When a neutral Te interstitial in La5Ge2Te [Fmmm] (32-atom cell) is calculated with PBEsol, the DOS near EF (about ±0.4 eV) is 0.926 states/eV per atom.

We ran PBEsol on ScAg2Zn [P4mm] and found that its DOS near EF (about ±0.2 eV) is 0.665 states/eV per atom, its average electron speed at the Fermi level is 3.772 10⁵ m/s, its G_Hill is 31.07 GPa, its VRH-averaged elastic modulus E is 84.38 GPa, its elastic constant C11 is 110.3 GPa and its elastic constant C12 is 95.29 GPa.

When a ZrPt4Pd(010) slab [Cmcm] (17.8 Å slab) is calculated with PBEsol, the E_surf is 2.5 J/m2.

When Au3Ag7 [C2/m] is calculated with MACE-MPA-0 (machine-learned potential), the formation energy is 0.0 eV per atom.

We ran r2SCAN on a (10-10)-oriented film of cesium bromide (around 13 angstroms thick, outermost cesium swapped out for rubidium) and found that its EA is 0.7 eV.

We ran MACE-MPA-0 (machine-learned potential) on substitutional Mg on the Ga site (MgGa) (site 1 of 2) in InGa2Al2Sb5 [Cm] (1 in every 6 substituted) and found that its substitutional energy is -0.1 eV.

When a neutral vacancy on the Ga sublattice (VGa) (site 1 of 2) in In2GaP3 [R3] (supercell size: 24 atoms) is calculated with PBEsol (remark: doubtful: the moment doesn't fit the electron count, so bands are partly filled on this k-mesh), the net spin magnetization integrated over the cell is 0.859 Bohr magnetons and the maximum local spin moment is 0.092 Bohr magnetons.

We ran CAM-B3LYP on substitutional Ru on the Sn site (RuSn) in stannite copper cadmium tin sulfide [I-42m] (1 in every 4 substituted) and found that its theoretical width of the largest electronic gap close to EF is 4.044 eV and its theoretical energy gap between occupied and unoccupied states is 4.044 eV. In the lab, undoped Cu2CdSnS4 (tetragonal, I-42m) shows a band gap of 1.39 eV.

We ran r2SCAN on Ag4Al3GaTe8 [Cm] and found that its ρ is 5.364 g/cm3, its mean NN distance is 2.617 angstrom, its a-axis lattice constant is 12.57 angstrom, its cell parameter along the b axis is 8.862 angstrom, its c-axis lattice parameter is 8.905 angstrom and its angle β between the conventional lattice vectors a and c is 90.12 degrees.

We ran r2SCAN on Al substituting for Ga (6-fold site) in Y3Cu2Ga9 [C2/m] (1 in 18) (remark: doubtful: the cells may differ in a second way, such as a distortion that only some of them made, so their differences needn't come from the stated change) and found that its DOS near EF (about ±0.4 eV) is 0.303 states/eV per atom.

When a neutral Sc-on-Mg antisite in MgLa5Sc2 [I4mm] (32-atom cell) is calculated with PBEsol, the DOS near EF (about ±0.4 eV) is 1.343 states/eV per atom.

When substitutional Zr on the Sc site (ZrSc) in NaScP2S6 [Fdd2] (1 in every 4 substituted) is calculated with HSE06 (remark: doubtful: it includes the strain energy of another functional's geometry), the substitutional energy is 1.6 eV.